| Crystal | Space group | Case | Method | Remark | Result |
|---|---|---|---|---|---|
| Sc3AgIn2 | P-3m1 | (10-10) surface, 12.8 Å film | HSE | - | theoretical energy gap 0.00 eV |
| NbMoPt₄ | Pmmm | - | r²SCAN | - | power reflection coefficient at 589 nm 57.82 %; n(589 nm) 4.394; Im(ñ) at 589 nm 3.546; n(193 nm) 1.305; Im(ñ) at 193 nm 2.230 |
| Sn₄Bi₂P(101̄1) | R3̄m | thickness t = 3.7 Å | r²SCAN | - | surface energy γ 0.46 J m-2 |
| MgSc₄Zr(110) | P4/mmm | thickness t = 11.3 Å | PET-MAD-S 1.6 (machine-learned potential) | - | surface energy γ 1.22 J m-2 |
| Fe₂B | I4/mcm | Ga_B, 6.25% Ga-doped | BEEF-vdW | - | DOS within ~0.4 eV of E_F 0.735 states/eV per atom; spin polarisation near the Fermi level -26.89 %; total spin moment per cell 63.73 Bohr magnetons; maximum atom-resolved spin moment 2.102 Bohr magnetons |
| CsTlZn₂Sb₂(112̄0) | P3̄m1 | thickness t = 11.3 Å | GGA-PBEsol | - | valence band maximum below the vacuum level 3.55 eV |
| CuZnAs(110) | F4̄3m | thickness t = 8.1 Å | LDA | doubtful: it includes the strain energy of another functional's geometry | surface energy γ 0.96 J m-2 |
| Au3Ag7 | C2/m | - | EAM (force field) | - | shear modulus (VRH average) 34.22 GPa; VRH-averaged elastic modulus E 93.53 GPa; Voigt-Reuss-Hill Poisson ratio ν_VRH 0.366; longitudinal wave speed c_L in a polycrystal 3.495 km s⁻¹; transverse sound velocity v_t of the polycrystalline aggregate 1.604 km s⁻¹; Debye temperature from elastic wave velocities 210.1 K |
| Ag₂HgGeTe₄(100) | I4̄2m | thickness t = 15.8 Å | HSE12s | - | EA 4.87 eV |
| ordered Sr₀.₅Ca₀.₅Co₂N₂ | I422 | - | vdW-DF3-opt1 | - | average volume per atom 14.1 Å3/atom |
| FeCo₆Ga₃(010) | P2₁/m | thickness t = 6.0 Å | GGA-PBEsol | - | net magnetic moment μ 0.98 μB/atom |
| KAs₄O₆Br | P6/mmm | Brᵢ (q = 0), 36-atom supercell | r²SCAN | - | max. displacement of host atoms 1.274 Å |
| Cd₃PbSSeTe₂ | Fmmm | - | LDA | doubtful: it includes the strain energy of another functional's geometry | ΔE_f -0.36 eV per atom |
| TaS₂H | R3m | - | MACE-MPA-0+D3(BJ) (machine-learned potential) | - | ΔE_f -1.00 eV per atom |
| HfTaFe₄ | F4̄3m | - | r²SCAN | - | lattice parameter a 6.933 Å |
| ScInS₂ | R3̄m | - | GGA-PBEsol | - | average volume per atom 21.6 Å3/atom |
| Ba₄BO₇ | P1 | far configuration | r2SCAN+D4 | doubtful: the cell, or its vacuum, may be too small for this result | defect–defect interaction energy (negative if attractive) -0.657 eV |
| Mn₂CoBi₃S₆ | C2/m | - | optB86b-vdW | doubtful: it includes the strain energy of another functional's geometry | ΔE_f -0.51 eV per atom |
| InGa₆P₇ | P1 | V_Ga (q = 0) (site 2 of 3), pure-element reservoirs, 28-atom supercell | HSE | doubtful: it includes the strain energy of another functional's geometry | formation energy 5.20 eV |
| VSnPt2Se8 | C2/m | sheet, 2 layers | HSE | - | theoretical energy gap 0.76 eV |
| Zr₅TaRu₈AlGa | P2/m | - | GGA-PBEsol | - | average volume per atom 15.8 Å3/atom |
| 4Hb-TaSe₂ | P6₃/mmc | Si_Se (site 1 of 2), substituted fraction x = 1/24 | r²SCAN | - | DOS within ~0.4 eV of E_F 0.507 states/eV per atom |
| NiGe | - | (101̄0)-cut slab, about 10 Å thick, with palladium in place of the outermost nickel | GGA-PBEsol | - | DOS within ~0.2 eV of E_F 0.584 states/eV per atom |
| Co₂NiGa₃ | P4/mmm | - | HSE | - | DOS within ~0.2 eV of E_F 0.179 states/eV per atom |
| Cr2B | I4/mcm | (101) surface, 6.5 Å film | HSE | doubtful: it includes the strain energy of another functional's geometry | surface energy γ 3.71 J m-2 |
| AuSn₃Sb₂ | I4/mmm | V_Au (q = 0), 30-atom supercell | r²SCAN | - | DOS within ~0.4 eV of E_F 0.466 states/eV per atom |
| Ti₃Ir₂NiGaSi₂ | Amm2 | - | r2SCAN+rVV10 | - | ΔE_f -0.82 eV per atom |
| Fr2CuF5 | P4/mmm | O substituting for F (5-fold site), 10% O | GGA-PBEsol | doubtful: the cells may differ in a second way, such as a distortion that only some of them made, so their differences needn't come from the stated change | DOS within ~0.4 eV of E_F 0.336 states/eV per atom; spin polarisation near the Fermi level -0.98 %; total spin moment per cell 2.594 Bohr magnetons; maximum atom-resolved spin moment 0.980 Bohr magnetons |
| NaBeP(100) | P4/nmm | thickness t = 7.5 Å | HSE | - | valence band maximum below the vacuum level 4.00 eV |
| IrRh2In3 | - | (010) film, about 13 Å thick ({110} on the underlying cubic axes), with Ga for the outermost In | r²SCAN | - | theoretical energy gap 0.00 eV |
| Mg₂Pd₃Sb | - | (112̄0)-cut slab, ≈9-Å-thick layer with the outermost Mg substituted by Ca, indices in the ordered crystal's lattice basis | GGA-PBEsol | - | nearest-neighbor distance averaged over all atoms 2.696 Å; thickness t measured between outermost atomic centres 7.756 Å; distance from a substituted site to the nearest host atom in the film 2.859 Å |
| RuCu₃Al₆ | P3m1 | V_Cu (q = 0) (site 3 of 3), pure-element reservoirs, 40-atom supercell | r2SCAN+rVV10+SOC | doubtful: it includes the strain energy of another functional's geometry | formation energy 1.63 eV |